Simulation summary

When the reaction O-[C5H13O2Si]* + MoOCl4 → O-MoOCl3* + [C5H13O2Si]Cl at a full inhibitor layer of trimethoxy(propyl)silane (bound by Si(nPr)(OMe)3 + H* → SiC5H13O2* + CH4O; 2.8 per nm²) on non-crystalline SiO<sub>2</sub> with 4.1 surface OH groups per square nanometer (1.45 nm² surface unit cell, gas-phase pressure of 10 Pa) is calculated with transition-state theory on optB88-vdW//r2SCAN+rVV10 (remark: not checked against measurements; one patch of a glass that a learned potential made; the slab has a lower form; with estimated vibrations), the Arrhenius activation energy of the surface reaction starting from the adsorbed state at 400 °C is 1.82 eV, the common logarithm of the forward reaction rate coefficient (per second, from the adsorbed state) at 400 °C is -1.9, the log10 of the rate constant of the reverse reaction in s⁻¹ at 400 °C is 3.8, the common logarithm of k<sub>des</sub> in s⁻¹ for the volatile product at 400 °C is 12.5 and the log10 of the reactive sticking probability at 400 °C is -14.6.